First-principles data

r2SCAN+rVV10 predicts that trigonal KAl2GeAs (#164) has a bulk modulus of 45 GPa.
r2SCAN+rVV10 predicts that baddeleyite (ZrO2) has a bulk modulus of 170 GPa. Experimentally, it has a bulk modulus of 210 GPa (ZrO2 type, 7-coordinated).
G0W0@r2SCAN predicts that orthorhombic Pt3Cu2In3 (#63) (start: r²SCAN) has a lifetime of electrons at 2 eV by G0W0 of 12.1 fs, an inelastic mean free path of electrons at 2 eV by G0W0 of 9.7 nm, a lifetime of holes at 2 eV by G0W0 of 17.8 fs, an inelastic mean free path of holes at 2 eV by G0W0 of 2.6 nm and an inelastic mean free path of electrons at 5 eV by G0W0 of 2.7 nm.
hybrid DFT (HSE06) predicts that hexagonal CaLaAs2 (#194) has a theoretical band gap of 0.8 eV.